First-principles data

monoclinic NiFeO5P [C2/c] by r²SCAN+U → mass density 4.29 g/cm^3
K2CuScCl6 [P21], no spin by r²SCAN+rVV10 → mass density 2.68 g/cm^3, cohesive energy (E_coh) 3.88 eV per atom
tetragonal potassium barium iodide (K2BaI4) [I-42d] by r²SCAN+rVV10 → mass density 4.18 g/cm^3, decomposition energy (negative if stable) 3 meV/atom, cohesive energy (E_coh) 3.27 eV per atom; vs lab value: K2BaI4 (I-43d): density = 4.12 g/cm³ (Eu-doped)
rhombohedral calcium iron oxide (CaFeO3) [R3] by r2SCAN → mass density 4.10 g/cm^3, decomposition energy (negative if stable) 109 meV/atom, cohesive energy (E_coh) 5.22 eV per atom
Heusler SnTiPd2 by PBE → mass density 9.31 g/cm^3, decomposition energy (negative if stable) 1 meV/atom, cohesive energy (E_coh) 4.56 eV per atom, DOS at the Fermi level 0.63 per eV per atom
Cu4CoO5 [C2/c] by r²SCAN+U → mass density 6.01 g/cm^3
tetragonal Mn-Ga compound MnGa2 [P4/mmm] by PBE → mass density 7.08 g/cm^3, decomposition energy (negative if stable) 25 meV/atom, cohesive energy (E_coh) 3.17 eV per atom, DOS at the Fermi level 0.43 per eV per atom
orthorhombic potassium palladium sulfide (K2PdS2) [Immm] by r²SCAN+rVV10 → mass density 3.49 g/cm^3, decomposition energy (negative if stable) -82 meV/atom, cohesive energy (E_coh) 3.57 eV per atom